DFT results

Q: What does r2SCAN give for crystalline TaTiN2 in contact with a-HfO2, with 2 interfacial O atoms per nm² (remark: a learned potential made the glass; this method failed its lab check)?
A: The effective work function is 4.062 eV.

Q: What does r2SCAN give for MoW in contact with a-ZrO2 (remark: a learned potential made the glass; this method failed a lab check: effective work function on HfO₂)?
A: The effective work function is 3.944 eV.